- hexagonal GaN, complex formed by a beryllium-for-gallium substitution and a cadmium-for-gallium substitution, energetically preferred configuration in each charge state: DD-r2SCAN (remark: the pair may not be bound; not checked against measurements) (-/2-) CTL above the VBM 1.51 eV, pressure coefficient of ε(-1/-2) − EV 4 meV/GPa, rate of change with pressure of EC − ET for the (-1/-2) level 34 meV/GPa
- amorphous SiO2 with 4.1 OH/nm², band of the Si-O stretch of OH bonded to Si (mixed with the motion of the slab's own bonds; one mode per cell) at the reacting site after the step O-H* + O-SiCl3* → (O)2SiCl2* + HCl (earlier: SiCl4 binds at O-H and loses Cl as HCl), simulation cell of 1.5 nm²: r2SCAN+rVV10 (remark: not checked against measurements; one small patch, and a learned potential made the glass; the product may have lower forms) IR band intensity per simulation cell (electric field along the surface normal) 0.0 km/mol
- rutile TiO2 in P4_2/mnm, complex formed by a fluorine-for-oxygen substitution and a fluorine-for-oxygen substitution, charge 0, spin 1, about C2 symmetry, nucleus: O with 3 Ti at 1.87 to 2.02 Å, 2.02 Å from the atom with the most spin, mean of 2 alike: HSE06 smallest-magnitude principal value of the ¹⁷O hyperfine tensor 0.43 MHz, oxygen-17 hyperfine interaction tensor eigenvalue with the middle absolute value 3.93 MHz, ¹⁷O HFC principal value Aii (greatest in magnitude) 4.82 MHz, core-polarization contribution to the ¹⁷O isotropic hyperfine coupling constant -0.60 MHz
- HfSiO4 in I4_1/amd, bismuth-for-hafnium substitution, total magnetic moment 1 μB for q = 0 and 0 μB for q = -1: r2SCAN (remark: such barriers missed their lab check, and real ones can be far lower) classical barrier for hole capture at charge state -1 (configuration-coordinate diagram) 0.15 eV, ΔEb for h⁺ capture (Marcus), initial charge state -1 0.10 eV
- reaction Co(iPr-amd)2* + H* → Co(iPr-amd)* + HiPr-amd* on Co/Si-terminated CoSi2(110), HiPr-amd: N,N'-diisopropylacetamidine, iPr-amd: N,N'-diisopropylacetamidinate: rev-vdW-DF2 (remark: the saddle is only one stage's, and another may be higher; the barrier may be far too high, as the path may not begin at the reactant's lowest pose; DFT didn't follow the whole path) Co–N distance in the transition state, breaking bond 1.96 Å, dTS(N-H), forming bond 1.52 Å, magnitude of the TS imaginary frequency with the slab atoms held fixed 1171 cm⁻¹, q_ads(TS), net Bader charge -0.51 e, zero-point energy correction to the forward activation energy -0.07 eV
- organosilica glass (SiCOH) with equimolar CH3 and Si (model composition Si22C22O33H66), one NO molecule, at the bottleneck of one simulation cell, centered 1.61 Å from the nearest atom of the unperturbed glass, shortest guest–host contact O···H 2.47 Å: rev-vdW-DF2 on r2SCAN+rVV10 geometries (remark: not checked against measurements; the glass is a bond-switching model; the search can miss sites where the gas takes an electron or reacts; what the saddle joins is unconfirmed; a lower path may be missing; the top is approximate, as no saddle converged) percolation barrier for permeation through the glass, measured from the free gas 0.13 eV, activation energy for diffusion, from the most stable site to the top of the easiest path through the glass 0.33 eV
- monoclinic ZrO2 in P21/c, Cd on Zr's site, net spin 1 μB at charge -1 and 0 μB at charge -2: HISS (remark: one charge is never the lowest (negative U); this method missed its lab check) (-/2-) CTL above the VBM 1.59 eV, (-/2-) CTL below the CBM 4.55 eV
- alpha-quartz GeO2 in P3_121, interstitial iron, in the energetically most favorable arrangement on its migration route: PBEsol (remark: not checked against measurements) Ω_rel for q = +3 with EF at the valence-band maximum -5.3 Å^3, relaxation volume of the defect with charge +3, electron chemical potential at the CBM 9.6 Å^3